{"formula": "ScPt5As", "sg": "P4/mmm", "case": "on the lattice of ScPt5P", "xc": "DFT (PBEsol)", "bulk elastic modulus [GPa]": 267}
{"formula": "Hf3Al", "sg": "Pm-3n", "case": "on the lattice of Nb3Al", "xc": "DFT (PBEsol)", "bulk elastic modulus [GPa]": 194}
{"formula": "Ta2VPd12", "sg": "I4/m", "xc": "SevenNet-0 (machine-learned potential)", "bulk elastic modulus [GPa]": 181}
{"formula": "Hf2Mn3Ga", "sg": "R-3m", "xc": "PET-OMat-S (machine-learned potential)", "bulk elastic modulus [GPa]": 153}
{"formula": "Zr3Co2Cu3", "sg": "P-62m", "xc": "MACE-MPA-0 (machine-learned potential)", "bulk elastic modulus [GPa]": 134}
{"formula": "ScNiZnAl", "sg": "F-43m", "xc": "DFT (r2SCAN)", "bulk elastic modulus [GPa]": 120}
{"formula": "Ta5WCr4", "sg": "P4/mmm", "xc": "DFT (r2SCAN)", "bulk elastic modulus [GPa]": 234}
{"formula": "Pb2CdSnTe4", "sg": "R3m", "xc": "PET-MAD-S 1.6 (machine-learned potential)", "bulk elastic modulus [GPa]": 40}
{"formula": "LaPd", "sg": "Pnma", "case": "on the lattice of PuPd", "xc": "PET-OMat-S (machine-learned potential)", "bulk elastic modulus [GPa]": 102}
{"formula": "Hg2ZnO3", "sg": "Cmc2_1", "xc": "SevenNet-l3i5 (machine-learned potential)", "bulk elastic modulus [GPa]": 96}
{"formula": "Fr2AsOF5", "sg": "I4mm", "xc": "DFT (PBEsol)", "remark": "doubtful: the cell isn't fully relaxed", "bulk elastic modulus [GPa]": 18}
{"formula": "Cd2Zn4S5Se", "sg": "P3m1", "xc": "PET-OMat-S (machine-learned potential)", "bulk elastic modulus [GPa]": 59}
{"formula": "Mo4S7Te", "sg": "P3m1", "xc": "GFN1-xTB (tight binding)", "remark": "doubtful: it relaxed to a cell whose proportions differ from the given one's by over 8%", "bulk elastic modulus [GPa]": 57}
{"formula": "YInPt2O7", "sg": "Imma", "xc": "SevenNet-l3i5 (machine-learned potential)", "bulk elastic modulus [GPa]": 184}
{"formula": "Rh3Pd5", "sg": "I-4m2", "xc": "PET-OMAD-S (machine-learned potential)", "bulk elastic modulus [GPa]": 225}
{"formula": "NbMnIrAl", "sg": "F-43m", "xc": "hybrid DFT (HSE06)", "bulk elastic modulus [GPa]": 245}